With vdW-DF-cx, we obtain for a neutral V_Ir center (4-fold site) in Ir₆ScSi₄ (P6̄m2) (33-atom supercell, referenced to the pure elements) (remark: doubtful: it includes the strain energy of another functional's geometry) a formation energy of 1.71 eV.
With PET-MAD-S 1.6 (machine-learned potential), we obtain for GaY₃Zn₂ (112̄0) (P3̄m1) (thickness t = 10.0 Å) a surface energy σ of 1.16 J/m^2.
With HSE03, we obtain for Ba₂Pd₄ScSn₃ (P4̄m2) a density of states N(E) averaged over approximately EF ± 0.4 eV of 0.536 states/eV per atom.
With DFT-r2SCAN, we obtain for Al₂AsSb (Pm) a unit-cell edge length a of 7.260 Å, a b-axis length of 4.195 Å and a lattice constant c of 10.28 Å.
Calculations on a Pb_Al center in AlSc₂Y (P4mm) (1 out of 8) with DFT-r2SCAN yield a density of states N(E) averaged over approximately EF ± 0.4 eV of 1.140 states/eV per atom.
With DFT-r2SCAN, we obtain for Y substituting for Ti in ilmenite NiTiO3 (R-3) (1 in 8) (remark: not the ground state) a calculated maximum gap around the Fermi energy of 1.856 eV and a calculated highest occupied to lowest unoccupied eigenvalue gap of 0.000 eV.
Calculations on a neutral Rh_Ge center (9-fold site) in BaGe₄Rh₆ (P6̄m2) (cell size N_atoms = 33) with DFT-PBEsol yield a density of states N(E) averaged over approximately EF ± 0.4 eV of 0.630 states/eV per atom.
With rVV10, we obtain for a neutral Sᵢ center in Mo₄S₅Te₃ (Pm) (24-atom supercell, referenced to the pure elements) a formation energy of 0.75 eV.
Calculations on half-Heusler DyPtSb with DFT-PBEsol yield a unit-cell edge length a of 6.536 Å.
With DFT-HSE06, we obtain for Co₆Cu₂IrRu₆ (Cm) (remark: not the ground state) a density of states N(E) averaged over approximately EF ± 0.4 eV of 0.509 states/eV per atom, a spin polarisation near the Fermi level of -12.90 % and a maximum local spin moment of 2.179 μ_B.
Calculations on Ta₃VW₄ (110) (P4/mmm) (thickness t = 4.5 Å) with DFT-HSE06 (remark: doubtful: it includes the strain energy of another functional's geometry) yield a surface energy σ of 3.21 J/m^2.
Calculations on Fe substituting for Ni (13-fold site) in Ni8N (Fm-3m) (1 in 32) with DFT-HSE06 (remark: doubtful: the cells may be in different spin or electronic states, so their differences needn't come from the stated change) yield a net spin magnetic moment per cell of 23.07 μ_B and a maximum local spin moment of 3.308 μ_B.
With DFT-HSE06, we obtain for a P_C center (next to 3 Mo and 3 Ta) in C₃Mo₅N₄Ta₂ (P6̄m2) (dopant: P, 16.7%) a density of states N(E) averaged over approximately EF ± 0.4 eV of 0.327 states/eV per atom.
Calculations on a free-standing 2D crystal of PtSSe₃Zr (Pm) (N = 2 layers) with HSE06+D3 yield a cleaving energy of 0.31 J/m^2.
Calculations on Y3ScAl4O12 (Pm) with rMS-RPBEl yield an orientationally averaged effective hole mass (harmonic average) of 1.097 m₀.
Calculations on a Ti_V center in a sheet of Se₅V (1 out of 6) with HISS (remark: doubtful: this k-mesh is coarse for a metal) yield an E_vac − EF of 4.53 eV.
With DFT-PBEsol, we obtain for AgRhTe₄ (100) (P2/m) (thickness t = 20.5 Å) a surface energy σ of 0.34 J/m^2.
Calculations on a neutral H interstitial in MgHfRhGa (F-43m) (32-atom cell) with DFT-r2SCAN yield a density of states N(E) averaged over approximately EF ± 0.4 eV of 0.393 states/eV per atom.
With rev-vdW-DF2, we obtain for SSe₃SnZr (Pmn2₁) a density of states N(E) averaged over approximately EF ± 0.4 eV of 0.277 states/eV per atom.
With r²SCAN+D3(BJ), we obtain for Cs₂Se₄TlV (100) (I4̄2m) (thickness t = 8.4 Å) a surface energy σ of 0.26 J/m^2.
Calculations on Nb substituting for Ti (next to 3 C and 3 N) in Ti2Mo2CN3 (P3m1) (1 in 8) with PBEsol+DMFT yield a maximum PM-phase persistent d-shell moment of 0.192 μ_B and a highest instantaneous on-site magnetic moment of the d electrons of 1.692 μ_B.
Calculations on a neutral V_S center (site 1 of 3) in Cd₃Hg₃S₅Te (Cm) (cell size N_atoms = 36) with PBE0 yield a calculated maximum gap around the Fermi energy of 2.375 eV and a calculated highest occupied to lowest unoccupied eigenvalue gap of 2.375 eV.
With DFT-PBEsol, we obtain for Ga₂STe₂ (100) (Imm2) (thickness t = 8.2 Å) a calculated lowest direct band-gap energy E_dir of 1.355 eV.
Calculations on a neutral V_Cu center in CuPd₂Sn (P4/mmm) (32-atom supercell, referenced to the pure elements) with PET-OMAD-S (machine-learned potential) yield a formation energy of 0.44 eV.